Simulation summary

KCu2TaSe4 (Ama2) by DD-r2SCANH with spin-orbit coupling -> computed band gap 2.9 eV
Li₃LaBi₂ (P-3m1, trigonal) by r²SCAN -> computed least direct gap 1.01 eV